Formula	Space group	Case	Theory	Remark	Magnetic moment per atom [μB per atom]	measured
LuFeC2	P4/nmm	-	rVV10	-	0.23	-
hexagonal close-packed nickel	-	+3% [0001] uniaxial strain, lateral dimensions fixed	r2SCAN	-	0.70	unstrained Ni (fcc, Fm-3m): saturation moment per atom = 0.604 μB
Cr2BiTe6	P-31m	-	PBEsol	-	0.50	-
B2 MnPd	-	(001)-plane biaxial strain: +2.4%, cell clamped out of plane	PBEsol+SOC	not the ground state	2.21	-
CaCuO2	Pmmn	-	optB88-vdW	doubtful: it relaxed to a cell whose proportions differ from the given one's by over 8%	0.00	-
CoPd	Pmma	+3% (001) biaxial strain	MS2	-	1.15	unstrained CoPd (Fm-3m): saturation moment per atom = 1.16 μB (extrapolated to 0 K and infinite field, magnetic induction)
Co4AgSn5	P4/mmm	-	PBEsol	-	0.24	-
VAu2	Cmcm	-0.5% (001) biaxial strain	PBEsol	-	0.00	-
TaW6Co	P4/mmm	-	r2SCAN	-	0.26	-
Co5Ir	P4/mmm	-	PBEsol+SOC	-	1.28	-
LaCoGe	P4/nmm	-	rVV10	-	0.15	-
Pd3NiAu2	P4/mmm	spins ferromagnetic	WC	-	0.23	-